Si-I, N_i–O_i center, net charge 0, electron spin 1/2, roughly Cs local symmetry by DD-PBE0 on HSE06 geometries (remark: this charge is never the stable one) => N↑ − N↓ summed over all N atoms 0.02 electrons, N↑ − N↓ summed over all O atoms 0.01 electrons, N↑ − N↓ summed over all Si atoms 0.97 electrons
amorphous InGaZnO4 generated with a cooling rate of 3 K/ps, metal with a share of the trapped electrons at an O vacancy holding one H (charge -1; with two electrons trapped on metals) by HSE06 ΔSCF on r2SCAN geometries (remark: not checked against measurements; a learned potential made the glass; most sites may ionize in a larger cell; most sites are probably less stable than at charge +1) => 1σ width of the Zn 2p core-level shift (CLS) distribution for the 6 sites where that species is Zn 0.23 eV
decomposition of surface-bound CCH2CH2CO to surface-bound CCHCH2CO and hydrogen adatom on Ru(0001) by harmonic transition-state theory on r2SCAN+rVV10//rev-vdW-DF2 (remark: the same calculation in rev-vdW-DF2 missed its lab check on barriers) => decadic logarithm of the forward rate coefficient in s⁻¹ at 200 °C 9.2, decadic logarithm of the forward rate coefficient in s⁻¹ at 300 °C 9.8, decadic logarithm of the forward rate coefficient in s⁻¹ at 400 °C 10.3, log10 k_b (s⁻¹ per site, unit coverages) at 300 °C 8.1
amorphous SiO2 with 4.1 OH/nm², band of the O-H stretch of hydrogen-bonded OH bonded to Si (the higher in wavenumber of 2 such; one mode per cell) at the reacting site before the step O-H* + SiMe3(NMe2) → O-SiMe2(NMe2)* + CH4, supercell cross-section 1.5 nm² by r2SCAN+rVV10 (remark: not checked against measurements; one small patch, and a learned potential made the glass) => per-cell infrared absorption intensity for light polarized normal to the surface 12 km/mol